Simulation summary

Q: What does r²SCAN give for a Hf$_3$SiO$_8$(100) slab in Cmmm, orthorhombic (t$_{film}$ = 9.9 Å)?
A: The conduction band minimum below the vacuum level is 4.41 eV.

Task: estimate the r2SCAN+D3(BJ) result for a free-standing 2D crystal of diindium pentatelluride in Cmc2$_1$, orthorhombic (1L nanosheet).
Answer: conduction band minimum below the vacuum level 3.85 eV

Q: What does DFT-LDA give for a sheet of 1T-HfSe2 in P-3m1 (1 layer)?
A: The conduction band minimum below the vacuum level is 5.24 eV.

Task: estimate the GGA-PBE result for a tetragonal zinc diphosphide(001) slab (t$_{film}$ = 4.6 Å).
Answer: conduction band minimum below the vacuum level 3.45 eV